Calculated properties

According to r²SCAN+rVV10, a 3-atom ruthenium nucleus on the clean monoclinic HfO2(-111) surface (lowest heaped or upright form) has a shortest Ru-Ru distance in the cluster of 2.34 Å, a nearest-neighbour distance to surface O of 2.14 Å, a total Bader charge of the cluster of 0.20 e, a total Hirshfeld spin moment of the cluster of 5.8 Bohr magnetons and an E_adh, frozen free-cluster reference (positive = bound) of 4.66 eV.
According to HSE06-D3(BJ)//r²SCAN+rVV10, the reaction H2S(g) → SH* + H* (dissociative adsorption; SH goes to the In atom and H to the P atom) at two top atoms that surface each other across a trough (bare In and bare P) on clean (110)-oriented InP surface (1.47 nm² cell) (remark: r2SCAN+rVV10 missed its lab check on barriers) has a barrier height ΔE‡ referenced to the adsorbed reactant state of 0.25 eV, a TS energy relative to isolated reactants of -0.72 eV and a barrier ΔE‡ to the back reaction of 0.31 eV.
According to transition-state theory on CCSD(T)//PBE0-D3(BJ) with Lindemann falloff, the gas-phase reaction SiH3N(CH3)2 → HN(CH3)2 + SiH2 (remark: the same calculation in ωB97M-V missed its lab check on main-group rates) has a log10 k(T, p) in s⁻¹ for T = 300 °C, p = 100 Pa, bath gas N2 of -12.0.
According to rev-vdW-DF2//r²SCAN+rVV10, SiCl4 on GaN(10-10) with every top Ga capped by one OH and every top N capped by one H (coverage 1.01 per nm², reacted: split into SiOHCl3 (with OH from the surface, unbound) and Cl (on Ga), 1 Si-Cl bond opened) (remark: not checked against measurements; other products may be lower) has a reactive adsorption energy from the gas (negative if exothermic) of -1.53 eV.
According to LAK on r²SCAN geometries, an O atom (bonded to 1 In, 1 Ga and 1 Zn; 3.76 Å from the defect) at an O vacancy holding one H (charge -1; as H on metal; the missing O was bonded to 3 In; nearest metals In at 2.0 Å, In at 2.6 Å, In at 2.9 Å, Zn at 3.1 Å and In at 3.6 Å) in amorphous InGaZnO4 of low density (4.75 g/cm³) (remark: such values missed their lab check; a learned potential made the glass; metals trap two of the electrons, and in HSE06 such forms are almost never as stable as charge +1) has a C_Q(¹⁷O) of 4.55 MHz.
According to optB88-vdW//r²SCAN+rVV10, the reaction SiMe(NMe2)3 → C7H20N3Si* + H* (by C-H scission, on the surface's metal atoms; SiMe(NMe2)3 = tris(dimethylamino)(methyl)silane) on clean TiN(100) surface (1.16 nm² cell) (remark: r2SCAN+rVV10 missed its lab check on barriers) has a transition-state energy relative to the adsorbed state of 1.68 eV and an ETS relative to the separated reactants of 0.43 eV.
At the r²SCAN-D4//ωB97X-D3(BJ) level, gaseous BMe3 (name: trimethylborane) shows a first adiabatic ionization energy of 9.47 eV.
According to RPBE on r²SCAN geometries, Sb on Nb's site at the coherent twin boundary on (112) in Nb [Im-3m] (after sliding sideways from the ideal structure) (remark: not checked against measurements; the reference site may not be converged) has a ΔE_seg (site adjacent to the fault plane, nearest position, negative = segregation favored) of -0.076 eV.
According to LAK on r²SCAN geometries, cubic SiC (3C, F-43m) with 6.25% of the silicon atoms replaced by gallium (3.0×10²¹ cm⁻³) (periodic array of neutral dopants, at the undoped r2SCAN lattice, no spin-orbit coupling) (remark: the same calculation in HSE06 missed its lab check) has an optical hole mass with EF shifted rigidly in the undoped host bands to give the same hole count of 0.736 m₀ and an unscreened ħω_p (undoped host, rigid bands, same hole concentration) of 2.38 eV.
At the r2SCAN level, a Zn atom (bonded to 4 O and 1 H; to 4 O without the defect; 2.12 Å from the defect) at interstitial H (charge -1; as H on metal; nearest metals Zn at 1.6 Å, Zn at 1.9 Å, Zn at 2.1 Å, Zn at 2.3 Å and Zn at 3.0 Å) in amorphous phase of In-Ga-Zn-O with 2:1:3 cation stoichiometry (remark: not checked against measurements; a learned potential made the glass; usually not the lowest form at this charge; without the cell's charged background, about 0.2 eV higher per unit of positive charge; with the core hole its sign may differ) shows a Zn 1s XPS binding energy shift (initial-state approximation) referenced to the mean of all Zn sites in the defect-free film of -0.11 eV and an initial-state zinc 1s core-electron binding energy minus that of the same atom without the defect of -0.03 eV.
According to PBE0-D3(BJ)//ωB97X-D3(BJ), the gas-phase dissociative ionization e⁻ + CFClBr → CClBr + F⁺ + 2 e⁻ (remark: not checked against measurements) has a thermochemical onset at 0 K of 21.79 eV.
At the binary-encounter-Bethe (BEB) theory on Hartree-Fock orbitals with an ωB97M-V threshold level, gaseous TeOF (name: fluorooxotellurium) (remark: not checked against measurements) shows a total electron ionization cross section at 70 eV of 6.07 Å², a total electron ionization cross section at 100 eV of 6.09 Å², a total electron ionization cross section at 200 eV of 5.09 Å², a total electron ionization cross section at 500 eV of 3.13 Å² and a total electron ionization cross section at 1000 eV of 1.93 Å².
According to transition-state theory on r²SCAN+rVV10, the reaction N-H* + Ti(NMe2)4 → N-Ti(NMe2)3* + HNMe2 (Ti(NMe2)4 = tetrakis(dimethylamido)titanium) on amorphous Si3N4 surface with 4.3 NH2 nm⁻² and 4.3 NH nm⁻² (1.16 nm² cell, gas at 10 Pa) (remark: this method missed its lab check on sticking probabilities; its edge-sharing tetrahedra may be unusually reactive; one patch of a glass that a learned potential made; the slab has a lower form) has an Arrhenius activation energy at 250 °C, relative to the adsorbed state of 0.42 eV, a log10(A / s⁻¹) for the reaction from the adsorbed state at 250 °C of 10.4, a log10(k/s⁻¹) from the adsorbed state at 250 °C of 6.3, a common logarithm of the rate coefficient for the reverse process (per second) at 250 °C of 10.2 and a decadic logarithm of the reaction probability per incident molecule at 250 °C of -4.2.
According to r2SCAN, a free-standing 2.2 nm thick (111) film of Rh [Fm-3m] (10 atomic layers, 300 K, current along [10-1]) (remark: not checked against measurements; magnetic here, unlike the bulk, perhaps spuriously; functionals differ widely on its moments) has a Sharvin conductance per unit width of 52.4 G₀/nm, a ballistic conductance per unit area of 1.85 ×10¹⁵ S/m², an area-normalized ballistic conductance relative to bulk of 0.798, a conductivity relative to bulk at the same constant relaxation time of 0.630 and a relative contribution of the higher-conductance spin channel to the ballistic conductance of 50 %.
According to scalar-relativistic r²SCAN, an isolated neutral F–Re atom pair (lowest electronic state found, the interaction energy over the bare nuclei's repulsion) (remark: not checked against measurements) has a φ(r = 0.5 Å) of 0.0506, a φ(r = 0.6 Å) of 0.0328 and a φ(r = 0.7 Å) of 0.0211.
At the a collision-limit estimate on r²SCAN-D4//PBE0-D3(BJ) level, the gas-phase reaction TaF5(py) → TaF5 + pyridine (py: pyridine) (remark: not checked against measurements) shows a common logarithm of an upper bound on the high-pressure-limit rate constant in s⁻¹ at 200 °C of 3.6, a common logarithm of an upper bound on the high-pressure-limit rate constant in s⁻¹ at 300 °C of 6.2 and a common logarithm of an upper bound on the high-pressure-limit rate constant in s⁻¹ at 400 °C of 7.9.